First-principles data

An O atom (bonded to 2 In and 1 Ga at 1.81 to 2.31 Å) in amorphous InGaZnO4 of low density (4.75 g/cm³) (defect-free, quenched sample 6) was studied in LAK on r2SCAN geometries (remark: such values missed their lab check; a learned potential made the glass), where its ¹⁷O NMR quadrupolar coupling parameter C_Q equals -4.09 MHz.